α-Al2O3 in R-3c, Hf on Al's site next to Y on Al's site, charge +1 by DFT-r2SCAN (remark: such values missed their lab check, which had only other elements) => mean initial-state Al 2p binding energy shift of 3 atoms at 3.0 Å from the defect centre, relative to the pristine crystal 0.45 eV